First-principles data

| compound | space group | functional | remark | mixing energy relative to Ba2GeSe4 and Sr2GeSe4 in the P21/m structure [meV per atom] |
|---|---|---|---|---|
| Ba3SrGe2Se8 | Pm | DFT (PBEsol) | doubtful: the cell and its end members may not have kept one structure | -2.068 |
| BaSrGeSe4 | Pm | PET-OMAD-S (machine-learned potential) | doubtful: the cell and its end members may not have kept one structure | 8.410 |